Calculated properties

## SnSi2Ge3 (#156), neutral Si_Ge defect (next to 3 Si and 1 Sn), 24-atom simulation cell
DFT-r2SCAN results
average DOS within approximately ±0.4 eV of the Fermi level: 0.058 states/eV per atom

## (001) rock-salt hafnium nitride surface, slab thickness = 6.8 Å
DFT-PBEsol results
remark: doubtful: it includes the strain energy of another functional's geometry
surface formation energy: 1.9 J m-2